First-principles data

NiRh2Ir in Pmmm, 193Ir Mössbauer spectrum by r²SCAN → QS(Ir) -0.30 mm/s, EFG tensor eigenvalue V_zz for Ir -1.86 ×10²¹ V/m², iridium electric field gradient (EFG) asymmetry parameter 0.46